Calculated properties

formula; space group; theory; valence band maximum below the vacuum level [eV]
BiCs₃S₃ (100) surface; P2₁3; r2SCAN; 3.94